First-principles data

Formula; Functional; Remark; Migration energy of the V–vacancy pair on Ru sites [eV]
V diffusion in bulk hcp Ru; PBEsol; the same calculation in r2SCAN missed its lab check; 2.22